Computed values

We ran LAK on r²SCAN geometries on an In atom (bonded to 5 O; 3.09 Å from the defect) at an O vacancy with one H 4.2 Å away (charge -1; as H on metal; the missing O was bonded to 2 In and 2 Zn; the metals nearest to the vacant site are In at 1.6 Å, Zn at 2.0 Å, Zn at 2.5 Å, In at 3.1 Å and Zn at 3.3 Å) in non-crystalline In-Zn oxide of metal composition In:Zn = 1:2 (remark: such values missed their lab check, which had only other elements; a learned potential made the glass; it may ionize in a larger cell; metals trap two of the electrons, and in HSE06 such forms are almost never as stable as charge +1) and found that its quadrupole coupling C_Q of ¹¹⁵In is -226 MHz. We ran HSE06 on r²SCAN geometries on an In atom (bonded to 5 O; 3.22 Å from the defect) at interstitial H (charge +1; as a hydroxyl; nearest metals Ga at 2.4 Å, In at 2.6 Å, Ga at 2.7 Å, In at 2.7 Å and Ga at 2.8 Å) in amorphous In-Ga oxide (In:Ga = 2:1) (remark: such values missed their lab check, which had only other elements; a learned potential made the glass) and found that its quadrupole coupling C_Q of ¹¹⁵In is 358 MHz. When an In atom (bonded to 5 O; to 6 O without the defect; 2.25 Å from the defect) at an O vacancy (charge 0; the missing O was bonded to 4 In; nearest metals In at 1.7 Å, In at 2.2 Å, In at 2.3 Å, In at 2.6 Å and In at 3.8 Å) in amorphous In2O3 is calculated with LAK on r²SCAN geometries (remark: such values missed their lab check, which had only other elements; a learned potential made the glass; it may ionize in a larger cell; includes a lasting rearrangement of the glass), the quadrupole coupling C_Q of ¹¹⁵In is -251 MHz. When an In atom (bonded to 5 O at 2.09 to 2.20 Å) in amorphous InGaZnO4 generated with a cooling rate of 3 K/ps (defect-free, quenched sample 6) is calculated with HSE06 on r²SCAN geometries (remark: such values missed their lab check, which had only other elements; a learned potential made the glass), the quadrupole coupling C_Q of ¹¹⁵In is 311 MHz. We ran LAK on r²SCAN geometries on an In atom (neighbours O at 2.09, 2.13, 2.22, 2.26 and 2.33 Å; H at 1.92 Å; nearest metal Zn at 2.92 Å; 1.92 Å from the defect) at interstitial H (charge -1; as H on metal; nearest metals In at 1.9 Å, In at 2.0 Å, In at 3.0 Å, Zn at 3.5 Å and Zn at 3.6 Å) in a-In–Ga–Zn–O with cation ratio In:Ga:Zn = 2:1:3 (remark: such values missed their lab check, which had only other elements; a learned potential made the glass; usually not the lowest form at this charge; includes a lasting rearrangement of the glass) and found that its quadrupole coupling C_Q of ¹¹⁵In is 118 MHz and its field-gradient asymmetry η is 0.85. We ran HSE06 on r²SCAN geometries on an In atom (bonded to 5 O at 2.03 to 2.59 Å) in amorphous In-Ga-Zn oxide (In:Ga:Zn = 3:1:1) (defect-free, quenched sample 8) (remark: such values missed their lab check, which had only other elements; a learned potential made the glass) and found that its quadrupole coupling C_Q of ¹¹⁵In is 262 MHz. When an In atom (bonded to 5 O; 3.79 Å from the defect) at interstitial H (charge -1; as H on metal; nearest metals Ga at 1.5 Å, Ga at 1.7 Å, Ga at 2.9 Å, In at 3.0 Å and In at 3.3 Å) in amorphous In-Ga oxide (In:Ga = 1:1) is calculated with HSE06 on r²SCAN geometries (remark: such values missed their lab check, which had only other elements; a learned potential made the glass; usually not the lowest form at this charge), the quadrupole coupling C_Q of ¹¹⁵In is 169 MHz. We ran HSE06 on r²SCAN geometries on an In atom (bonded to 6 O at 2.08 to 2.30 Å) in non-crystalline In-Zn oxide of metal composition In:Zn = 2:1 (defect-free, quenched sample 3) (remark: such values missed their lab check, which had only other elements; a learned potential made the glass) and found that its quadrupole coupling C_Q of ¹¹⁵In is -175 MHz. We ran DFT-r2SCAN on an In atom (bonded to 6 O at 2.17 to 2.30 Å) in amorphous In-Zn oxide (In:Zn = 5:1) (defect-free, quenched sample 6) (remark: such values missed their lab check, which had only other elements; a learned potential made the glass) and found that its quadrupole coupling C_Q of ¹¹⁵In is 170 MHz and its field-gradient asymmetry η is 0.72. We ran DFT-r2SCAN on an In atom (bonded to 5 O at 2.09 to 2.36 Å) in a-In–Ga–Zn–O with cation ratio In:Ga:Zn = 5:1:6 (defect-free, quenched sample 6) (remark: such values missed their lab check, which had only other elements; a learned potential made the glass) and found that its quadrupole coupling C_Q of ¹¹⁵In is -188 MHz and its field-gradient asymmetry η is 0.50. We ran DFT-r2SCAN on an In atom (bonded to 6 O at 2.08 to 2.28 Å) in a-In–Ga–Zn–O with cation ratio In:Ga:Zn = 2:3:1 (defect-free, quenched sample 3) (remark: such values missed their lab check, which had only other elements; a learned potential made the glass) and found that its quadrupole coupling C_Q of ¹¹⁵In is 232 MHz and its field-gradient asymmetry η is 0.89. We ran HSE06 on r²SCAN geometries on an In atom (bonded to 5 O at 2.12 to 2.20 Å) in a-In–Ga–Zn–O with cation ratio In:Ga:Zn = 2:1:1 (defect-free, quenched sample 8) (remark: such values missed their lab check, which had only other elements; a learned potential made the glass) and found that its quadrupole coupling C_Q of ¹¹⁵In is -88 MHz. We ran DFT-r2SCAN on an In atom (bonded to 5 O and 1 H; to 6 O without the defect; 2.17 Å from the defect) at an O vacancy holding one H (charge +1; as H on metal; the missing O was bonded to 3 In and 1 Ga; nearest metals Ga at 1.8 Å, In at 2.2 Å, In at 2.3 Å, In at 2.8 Å and Ga at 3.4 Å) in non-crystalline In-Ga oxide of metal composition In:Ga = 3:1 (remark: such values missed their lab check, which had only other elements; a learned potential made the glass) and found that its quadrupole coupling C_Q of ¹¹⁵In is -56 MHz and its field-gradient asymmetry η is 0.81. We ran HSE06 on r²SCAN geometries on an In atom (bonded to 5 O; 3.29 Å from the defect) at interstitial H (charge +1; as a hydroxyl; nearest metals Zn at 2.3 Å, Zn at 2.4 Å, In at 2.7 Å, Zn at 2.9 Å and Zn at 3.2 Å) in amorphous In-Zn oxide (In:Zn = 1:3) (remark: such values missed their lab check, which had only other elements; a learned potential made the glass; includes a lasting rearrangement of the glass) and found that its quadrupole coupling C_Q of ¹¹⁵In is -280 MHz. When an In atom (bonded to 4 O and 1 H; to 5 O without the defect; 1.99 Å from the defect) at an O vacancy with one H 2.5 Å away (charge -1; as H on metal; the missing O was bonded to 4 In; the metals nearest to the vacant site are In at 1.9 Å, In at 2.0 Å, In at 2.0 Å, In at 2.4 Å and In at 3.7 Å) in a-In–Ga–Zn–O with cation ratio In:Ga:Zn = 4:1:1 is calculated with LAK on r²SCAN geometries (remark: such values missed their lab check, which had only other elements; a learned potential made the glass; the structure isn't a minimum in HSE06; it may ionize in a larger cell; metals trap two of the electrons, and in HSE06 such forms are almost never as stable as charge +1; includes a lasting rearrangement of the glass), the quadrupole coupling C_Q of ¹¹⁵In is 276 MHz. When an In atom (with a share of the trapped electrons; neighbours O at 2.14, 2.15 and 2.26 Å; nearest metal In at 2.85 Å; 2.05 Å from the defect) at an O vacancy (charge 0; the missing O was bonded to 3 In and 1 Zn; nearest metals In at 2.1 Å, In at 2.1 Å, Zn at 2.6 Å, In at 2.9 Å and Zn at 3.7 Å) in a-In–Ga–Zn–O with cation ratio In:Ga:Zn = 10:1:1 is calculated with HSE06 on r²SCAN geometries (remark: such values missed their lab check, which had only other elements; a learned potential made the glass; the sign means little, as η is near 1), the quadrupole coupling C_Q of ¹¹⁵In is 364 MHz and the field-gradient asymmetry η is 0.92. When an In atom (bonded to 6 O; 3.89 Å from the defect) at an O vacancy (charge +2; the missing O was bonded to 1 In and 3 Zn; nearest metals In at 1.9 Å, Zn at 2.2 Å, Zn at 2.6 Å, Zn at 3.0 Å and Zn at 3.3 Å) in non-crystalline In-Zn oxide of metal composition In:Zn = 1:1 is calculated with LAK on r²SCAN geometries (remark: such values missed their lab check, which had only other elements; a learned potential made the glass; includes a lasting rearrangement of the glass), the quadrupole coupling C_Q of ¹¹⁵In is 285 MHz. We ran HSE06 on r²SCAN geometries on an In atom (bonded to 6 O; 3.64 Å from the defect) at an O vacancy holding one H (charge +1; as H on metal; the missing O was bonded to 1 In, 1 Ga and 1 Zn; nearest metals Ga at 1.8 Å, In at 2.1 Å, Zn at 2.3 Å, Ga at 3.1 Å and In at 3.7 Å) in a-In–Ga–Zn–O with cation ratio In:Ga:Zn = 3:2:1 (remark: such values missed their lab check, which had only other elements; a learned potential made the glass) and found that its quadrupole coupling C_Q of ¹¹⁵In is -95 MHz. When an In atom (bonded to 6 O at 2.07 to 2.30 Å) in a-In–Ga–Zn–O with cation ratio In:Ga:Zn = 2:1:2 (defect-free, quenched sample 7) is calculated with HSE06 on r²SCAN geometries (remark: such values missed their lab check, which had only other elements; a learned potential made the glass), the quadrupole coupling C_Q of ¹¹⁵In is -142 MHz. We ran DFT-r2SCAN on an In atom (bonded to 5 O; 3.79 Å from the defect) at interstitial H (charge +1; as a hydroxyl; nearest metals Ga at 2.5 Å, In at 2.6 Å, In at 2.6 Å, In at 2.9 Å and In at 3.1 Å) in a-In–Ga–Zn–O with cation ratio In:Ga:Zn = 5:1:3 (remark: such values missed their lab check, which had only other elements; a learned potential made the glass) and found that its quadrupole coupling C_Q of ¹¹⁵In is 324 MHz and its field-gradient asymmetry η is 0.89. When an In atom (with a share of the trapped electrons; neighbours O at 2.15, 2.16, 2.19 and 2.27 Å; nearest metal Ga at 2.65 Å; 1.77 Å from the defect) at an O vacancy holding one H (charge -1; as H on metal; the missing O was bonded to 1 In and 2 Ga; nearest metals Ga at 1.7 Å, In at 1.8 Å, Ga at 2.2 Å, Ga at 3.2 Å and Ga at 3.3 Å) in non-crystalline In-Ga oxide of metal composition In:Ga = 1:5 is calculated with HSE06 on r²SCAN geometries (remark: such values missed their lab check, which had only other elements; a learned potential made the glass; metals trap two of the electrons, and in HSE06 such forms are almost never as stable as charge +1), the quadrupole coupling C_Q of ¹¹⁵In is 340 MHz and the field-gradient asymmetry η is 0.72. We ran LAK on r²SCAN geometries on an In atom (bonded to 5 O; 3.81 Å from the defect) at an O vacancy (charge +2; the missing O was bonded to 1 In and 2 Ga; nearest metals Ga at 2.0 Å, Ga at 2.1 Å, In at 2.2 Å, Ga at 3.3 Å and Ga at 3.5 Å) in amorphous In-Ga oxide (In:Ga = 1:2) (remark: such values missed their lab check, which had only other elements; a learned potential made the glass) and found that its quadrupole coupling C_Q of ¹¹⁵In is -184 MHz. When an In atom (bonded to 5 O; 3.58 Å from the defect) at an O vacancy (charge 0; the missing O was bonded to 3 Ga; nearest metals Ga at 1.4 Å, Ga at 1.7 Å, Ga at 2.4 Å, Ga at 3.5 Å and In at 3.6 Å) in amorphous In-Ga-Zn oxide (In:Ga:Zn = 1:4:1) is calculated with LAK on r²SCAN geometries (remark: such values missed their lab check, which had only other elements; a learned potential made the glass), the quadrupole coupling C_Q of ¹¹⁵In is 283 MHz.